First-principles data

formula  case  theory  remark  result
TiN(111) with a full layer of F in place of the next N layer, with adsorbed SiH2Cl2  associative (non-dissociative) adsorption at 1.08 nm⁻²  r2SCAN+rVV10  an idealized termination  distortion energy of the surface on adsorption 0.00 eV; adsorbate preparation energy 0.00 eV; E_int between the deformed adsorbate and surface -0.32 eV; Ec^nl contribution to E_ads -0.25 eV; ZPE change on adsorption 0.01 eV; harmonic wavenumber of the highest-frequency adsorbate mode 2278 1/cm
CoCp(CO)2 adsorbed on fluorinated bixbyite In2O3(111), with 3.4 bridging F per nm²  associative (non-dissociative) adsorption at 0.56 nm⁻²  r2SCAN+rVV10  -  distortion energy of the surface on adsorption 0.15 eV; adsorbate preparation energy 0.11 eV; E_int between the deformed adsorbate and surface -1.47 eV; Ec^nl contribution to E_ads -0.57 eV